Hf4Nb2C3N3 [P2/m], neutral Hf vacancy (site 1 of 2), 24-atom cell by PBEsol => density of states within about 0.4 eV of the Fermi energy 0.274 states/eV per atom
tetragonal Ag5Al4 [I4/mmm] by PBEsol => density of states within about 0.4 eV of the Fermi energy 0.338 states/eV per atom
tetragonal Mg4PbP2As2 [P4/mmm], neutral lead self-interstitial (Pb_i), calculated in a cell of 36 atoms by PBEsol => density of states within about 0.4 eV of the Fermi energy 0.409 states/eV per atom
double perovskite Ba2LiOsO6, substitutional sulfur impurity at the oxygen site (S_O), x_S = 16.7% by SCAN => density of states within about 0.4 eV of the Fermi energy 0.562 states/eV per atom
orthorhombic Au2Ag7InSn2 [Amm2], neutral tin vacancy (V_Sn) (next to 6 Ag, 2 In and 4 Sn), calculated in a cell of 36 atoms by PBEsol (remark: doubtful) => density of states within about 0.4 eV of the Fermi energy 0.238 states/eV per atom
orthorhombic Ti3MoSi4 [Cmc21] by HSEsol => density of states within about 0.4 eV of the Fermi energy 0.440 states/eV per atom
tetragonal Ag2CuSnSe4 [I-4], neutral tin vacancy (V_Sn), calculated in a cell of 32 atoms by GAM => density of states within about 0.4 eV of the Fermi energy 0.697 states/eV per atom
cubic RhAg7 [Fm-3m] by r²SCAN+SOC => density of states within about 0.4 eV of the Fermi energy 0.407 states/eV per atom
LaVNiP2 [I-4m2], neutral La vacancy, 25-atom cell by HSE06 => density of states within about 0.4 eV of the Fermi energy 0.248 states/eV per atom, spin polarization ratio near the Fermi energy 66.79 %, total magnetization of the cell 6.969 Bohr magnetons, maximum site-projected spin moment 1.605 Bohr magnetons
tetragonal SrRh4P3 [P4/mmm], neutral rhodium vacancy (V_Rh), calculated in a cell of 32 atoms by r²SCAN+SOC => density of states within about 0.4 eV of the Fermi energy 0.404 states/eV per atom
rhombohedral Nb4Rh [R-3m], neutral carbon interstitial (C_i), calculated in a cell of 35 atoms by HSE12 => density of states within about 0.4 eV of the Fermi energy 0.559 states/eV per atom
ThSi2-type yttrium disilicide [I41/amd], substitutional silver impurity at the silicon site (Ag_Si), x_Ag = 25% by r²SCAN-L => density of states within about 0.4 eV of the Fermi energy 0.349 states/eV per atom
hexagonal BaPt4Al6 [P-6m2] by MS1 => density of states within about 0.4 eV of the Fermi energy 0.355 states/eV per atom
trigonal HfNb2C3 [P-3m1], substitutional tungsten impurity at the niobium site (W_Nb), 1 of 8 replaced by r2SCAN => density of states within about 0.4 eV of the Fermi energy 0.296 states/eV per atom
tetragonal Y2ScInO [P4/mmm], neutral yttrium antisite on the indium site (Y_In), calculated in a cell of 30 atoms by MS0 => density of states within about 0.4 eV of the Fermi energy 0.741 states/eV per atom
rock-salt indium monoselenide [Fm-3m], substitutional lutetium impurity at the indium site (Lu_In), 1 of 16 replaced by r2SCAN => density of states within about 0.4 eV of the Fermi energy 0.400 states/eV per atom